At the r²SCAN level, a Zn atom (bonded to 5 O; 2.61 Å from the defect) at interstitial H (charge +1; as a hydroxyl; nearest metals Zn at 2.4 Å, Ga at 2.6 Å, Zn at 2.6 Å, Zn at 2.7 Å and In at 2.8 Å) in amorphous In-Ga-Zn oxide (In:Ga:Zn = 5:1:6) (remark: such values missed their lab check; a learned potential made the glass; the sign means little, as η is near 1) shows a zinc-67 quadrupolar coupling C_Q of -17.7 MHz and an asymmetry parameter η of the electric field gradient tensor of 0.90.
According to PBEsol on HSE06 geometries, Ge on Al's site next to Zr on Al's site in wurtzite AlN in P63mc (charge +1, spin 1/2, about Cs symmetry) (remark: this charge is never the stable one) has a total spin population on the Al atoms of 0.19 electrons, a total spin population on the Ge atoms of 0.03 electrons, a total spin population on the N atoms of 0.26 electrons and a total spin population on the Zr atoms of 0.52 electrons.
At the ωB97X-D3(BJ) level, the gas-phase reaction WOCl3F + HCl → WOCl4 + HF shows a W–F interatomic distance for the bond that reacts in the first reactant of 1.86 Å, a Mayer bond order (MBO) of the reactive W–F bond in the first reactant of 0.99, a Hirshfeld charge q_W in reactant 1 of 0.76 e, a H–Cl bond length (reacting bond, second reactant) of 1.28 Å and a Mayer's bond order for the reacting hydrogen-chlorine bond in the second-listed reactant of 0.99.
According to r²SCAN+rVV10, the reaction Si-O + HBr → Si-Br + H-O of one molecule with one Si-O bond in organosilicate glass (SiCOH) with one methyl group to three Si (modelled as Si30C10O55H30) (at one 1.65 Å bond picked for a low transition state, with the attacked Si bonded to 3 O and 1 C, and the leaving O to 2 Si at an angle of 122° to the bond) (remark: barely checked against measurements; the glass is a bond-switching model; probably about 0.2 eV too low, to judge by coupled cluster on molecules) has a relative TS energy ΔE_TS (w.r.t. the gas-phase reactant and guest-free glass) of 0.74 eV and an E_TS − E(lowest state of the molecule beside the bond) of 1.17 eV.
At the r²SCAN on r²SCAN+rVV10 geometries level, an O atom (in C3H9O4Si; bonded to 2 O) of the adsorbed product of the step O-SiHMe(OEt)* + O3 → O-SiMe(OEt)(OOOH)* (earlier: SiHMe(OEt)2 binds at O-H and loses OEt as EtOH) on α-cristobalite SiO2(101) with 4.9 single silanols per nm² (coverage 0.61 per nm²) (remark: the product may have lower forms; less sure, as electrons probably drifted into a level that the hole pulls down) shows a QTAIM charge of O in the presence of the core hole, including the hole's charge of 0.04 e and an adsorbate Bader electron gain in the core-hole state (overstates charge transfer) of 0.18.
At the detailed balance with unit sticking on rev-vdW-DF2 level, Cu(iPr-amd) adsorbed on Al/Cu-terminated θ-CuAl2(101) (iPr-amd: N,N'-diisopropylacetamidinate) (remark: this method missed its lab check on binding energies) shows a lg(k_des/s⁻¹) at T = 200 °C of -26.4, a lg(k_des/s⁻¹) at T = 300 °C of -18.3 and a lg(k_des/s⁻¹) at T = 400 °C of -12.6.
According to r²SCAN, a defect pair of hafnium-site scandium and hafnium-site titanium (Sc_Hf–Ti_Hf) in ordered Hf0.5Zr0.5O2 in Pc (-1 charge state, polar o-phase, Hf and Zr ordered on alternate (001) planes) (remark: such values missed their lab check) has a defect-induced change in the 1s binding energy of one oxygen atom 0.9 Å from the center of the defect (initial-state model, relative to the perfect crystal) of 0.17 eV, a defect-induced change in the 1s binding energy of one oxygen atom 2.1 Å from the center of the defect (initial-state model, relative to the perfect crystal) of -0.30 eV, a defect-induced change in the 1s binding energy of one oxygen atom 2.4 Å from the center of the defect (initial-state model, relative to the perfect crystal) of -0.36 eV, a defect-induced change in the 1s binding energy of one oxygen atom 2.5 Å from the center of the defect (initial-state model, relative to the perfect crystal) of 0.06 eV, a defect-induced change in the 1s binding energy of one oxygen atom 2.6 Å from the center of the defect (initial-state model, relative to the perfect crystal) of -0.13 eV and a defect-induced change in the 1s binding energy of one oxygen atom 2.8 Å from the center of the defect (initial-state model, relative to the perfect crystal) of -0.40 eV.
At the RPBE//r²SCAN+rVV10 level, the reaction O-AlMe(OiPr)* + H2O → O-Al(OH)(OiPr)* + CH4 (co-reactant's ligand exchange; following O-H* + AlMe2(OiPr) → O-AlMe(OiPr)* + CH4; the grafted Al is bonded to one O and one OH of the surface) on a-Ta2O5 with 4.7 OH/nm² (1.27 nm² slab cell) (remark: r2SCAN+rVV10 missed its lab check on barriers; one patch of a glass that a learned potential made) shows an activation energy with respect to the adsorbed reactant of 0.85 eV, an E_TS relative to separated reactants of 0.56 eV and a reverse barrier height with respect to an intermediate of 1.72 eV.